Compound & Space group & Method & Remark & Result & measured \\
\hline
Mn$_{2}$Cu$_{5}$Al & P4/mmm & r²SCAN & - & largest atomic moment 3.80 μB; magnetisation 0.91 T; size of the spin polarisation at Fermi level 20 %; lead of parallel spins over the best other order 78 meV per magnetic atom & - \\
Ta$_{3}$C$_{2}$ & P-3m1 & r²SCAN & - & density 14.75 g/cm³; energy above competing phases 24 meV/atom; cohesive energy 8.51 eV/atom; states at Fermi level 0.27 per eV per atom & - \\
AgBeP & F-43m & r2SCAN+rVV10 & - & energy of formation 0.13 eV per atom & - \\
BaNi$_{2}$Pb & P4mm & r²SCAN & the magnetic order is undecided & largest atomic moment 0.94 μB; magnetisation 0.16 T; size of the spin polarisation at Fermi level 48 %; lead of parallel spins over the best other order 0.0 meV per magnetic atom & - \\
KLi$_{3}$I$_{4}$ & Pmn2$_{1}$ & r²SCAN & - & calculated band gap 4.62 eV & - \\
RbNiO$_{2}$ & Ima2 & r2SCAN+U & - & net moment 0.00 μB per atom & - \\
Ca(N$_{3}$)$_{2}$ & P-1 & r²SCAN & - & density 1.64 g/cm³; energy above competing phases 141 meV/atom & Ca(N3)2 (Fddd): density = 2.2 g/cm³ \\
RbBiMgPdO$_{6}$ & P312 & PBEsol, at 300 K with vibrations & - & volume at 300 K with vibrations by PBEsol 17.34 Å³ per atom & - \\
BaB$_{5}$C & P4mm & GGA-PBE & - & bulk modulus 168 GPa & - \\
VBr2 & P312 & r2SCAN+rVV10 & - & net moment 0.33 μB per atom & - \\
Ta$_{2}$Nb$_{3}$As$_{2}$P$_{3}$ & P6$_{3}$/mmc & r²SCAN & - & net moment 0.00 μB per atom & - \\
BiCuSe2 & Pnma & r2SCAN+rVV10 & - & energy of formation -0.31 eV per atom & BiCuSe2 (phase not stated): formation enthalpy = -105.9 kJ/mol (298 K, EMF) \\